Simulation summary

| Crystal | Space group | Case | Functional | Remark | Result |
|---|---|---|---|---|---|
| 4H-SiC | - | boron replacing carbon adjacent to sulfur replacing carbon, 4H polytype, charge 0, spin 1/2, on the hexagonal site of C and the quasi-cubic site of C, about C1 symmetry, nucleus: Si with 4 C at 1.88 to 1.89 Å, 2.72 Å from the atom with the most spin | HSE06 | probably depends on the cell's size; rough, as it's sensitive to the k-mesh; the isotropic part lacks core polarization | isotropic ²⁹Si hyperfine parameter A<sub>iso</sub> -31.1 MHz; anisotropic ²⁹Si hyperfine constant b (A∥ = a + 2b) -1.76 MHz |
| α-cristobalite SiO2(101) with 4.9 F per nm² | - | ligand transfer F* + SiBr(CH3)3 → Br* + SiF(CH3)3, which hands Br to a top Si atom (originally bonded to 3 O and 1 F), 1.63 nm² cell | ωB97M-V//r²SCAN+rVV10 with a CCSD(T) cluster correction | not checked against measurements | binding energy of the reactant on the surface before reaction (negative if bound) -0.45 eV; energy change of reaction, separated reactants to products after desorption 0.21 eV; ΔE<sub>rxn</sub> (separated reactants → adsorbed products, before desorption) -0.14 eV; product desorption energy 0.35 eV |
| acac dissociation from adsorbed Al(acac)(CH<sub>3</sub>)<sub>2</sub> to Al(CH<sub>3</sub>)<sub>2</sub>* + acac* on Co(0001) | - | acac: acetylacetonate | RPBE//rev-vdW-DF2 | this method puts whole depositions too far uphill | Δ<sub>r</sub>E for separately adsorbed species 0.54 eV |
| Ti-doped InGaZnO<sub>4</sub> (R3m, 4% of In sites, 4.9×10²⁰ cm⁻³) | - | periodically doped crystal, Ga and Zn segregated by layer, neutral dopants, cell held at the pristine r2SCAN size and shape, no spin-orbit interaction | TASK on r²SCAN geometries | the same calculation in HSE06 missed its lab check; dopant states pin the Fermi level, so the carrier count is an estimate | increase in the optical gap ΔE<sub>g</sub>,opt (undoped host, rigid bands, equal electron density) 0.651 eV; optical effective mass of the undoped host in the rigid-band approximation at the same electron concentration 0.359 m_e; unscreened ħω_p (undoped host, rigid bands, same electron concentration) 1.26 eV |
| reactant complex of the gas-phase abstraction Ni(Me-amd)2 + OH → Ni(CH3NC(CH2)NCH3)(Me-amd) + H2O | - | doublet; Me-amd: N,N'-dimethylacetamidinate | r²SCAN-D4//ωB97X-D3(BJ) | not checked against measurements | enthalpy change from the free reactants at 298 K -198.1 kJ mol⁻¹ |
| Ge(100) 2×1 with each dimer SH-capped on one atom and H-capped on the other, the SH-capped atoms all on the same side of the row | - | etch step (*Ge)2(*GeH)Ge(SH) + H2O(g) → (*Ge)2Ge(OH)(SH) + *GeH2 (H2O breaking the Ge-Ge dimer bond), site Ge with starting Ge–S and Ge–Ge distances of 2.26 and 2.45, 2.46, 2.50 Å, cell 1.28 nm² | RPBE//r²SCAN+rVV10 | r2SCAN+rVV10 missed its lab check on barriers | energy barrier from the adsorbed state 1.48 eV; transition-state energy vs. reactants at infinite separation 1.41 eV; reverse barrier 0.74 eV |
| reaction Sc(Me-amd)3* → Sc(CH3NC(CH3)NCH2)(Me-amd)2* + H* on Al/Sc-terminated Al3Sc(111) precovered with 15.3 Al per nm² | - | 2.03 nm² cell, Me-amd: N,N'-dimethylacetamidinate | rev-vdW-DF2 | this method missed its lab check on clean surfaces' barriers; the surface itself rearranges; the layer rearranges into a higher form than its reference, and a lower one may exist | forward activation barrier from the adsorbed reactant 1.60 eV; transition-state energy referenced to the vapour-phase reactant -1.49 eV |
| HfSiO<sub>4</sub> | I4<sub>1</sub>/amd, no. 141 | vacancy-mediated carbon diffusion on the oxygen sublattice, path: the lowest for long-range travel along one line, charge -2 | DD-r²SCAN | not checked against measurements | E<sub>mig</sub> 4.11 eV |
| gas-phase reaction between RhH(CO)<sub>4</sub> and atomic F yielding Rh(CO)<sub>4</sub> and HF by abstraction | - | - | transition-state theory with Eckart tunneling on CCSD(T)//ωB97X-D3(BJ) | not checked against measurements; in ωB97M-V at 300 °C it's limited by collisions, so only an upper bound; overstated, as the saddle lies below the reactants; its basis overbinds saddles with such heavy atoms, so the barrier is probably too low | decadic logarithm of the reaction rate constant in cm³ per molecule per second at 100 °C in the high-pressure limit -9.3; decadic logarithm of the reaction rate constant in cm³ per molecule per second at 200 °C in the high-pressure limit -9.2; decadic logarithm of the reaction rate constant in cm³ per molecule per second at 300 °C in the high-pressure limit -9.2; decadic logarithm of the reaction rate constant in cm³ per molecule per second at 400 °C in the high-pressure limit -9.1 |
| a single Ru adatom on two layers of pseudomorphic Cu on Mo(110) | - | - | r²SCAN+rVV10 | this method missed its lab check on metal adatoms; functionals disagree on its spin; the added element's arrangement is assumed; one such structure, met by chance | free-atom-referenced adsorption energy once the atom has entered or restructured the surface -6.442 eV |
| gaseous Sb(NMe2) | - | name: (dimethylamido)antimony | binary-encounter-Bethe (BEB) theory on G0W0 levels//ωB97X-D3(BJ) | not checked against measurements; a ground state's spin is unsure | total electron-impact ionization cross section Q<sub>ion</sub>(8 eV) 0.183 Å²; total electron-impact ionization cross section Q<sub>ion</sub>(10 eV) 1.06 Å²; total electron-impact ionization cross section Q<sub>ion</sub>(12 eV) 2.12 Å²; total electron-impact ionization cross section Q<sub>ion</sub>(15 eV) 3.76 Å²; total electron-impact ionization cross section Q<sub>ion</sub>(20 eV) 6.83 Å²; total electron-impact ionization cross section Q<sub>ion</sub>(30 eV) 10.8 Å² |
| amorphous oxide of Ga and Zn in the atomic ratio 5:1 | - | O atom (bonded to 3 Ga; 3.98 Å from the defect) at an O vacancy holding two H (charge +2; as one H on metal and a hydroxyl; the missing O was bonded to 3 Ga; nearest metals Ga at 1.8 Å, Ga at 2.0 Å, Ga at 2.2 Å, Ga at 3.1 Å and Zn at 3.6 Å) | r²SCAN | not checked against measurements; a learned potential made the glass; without the cell's charged background, about 0.2 eV higher per unit of positive charge; with the core hole its sign may differ | O 1s binding energy shift in the initial-state approximation, relative to the O mean in the pristine film 0.08 eV; initial-state ΔBE(O 1s) vs. the same atom without the defect 0.36 eV |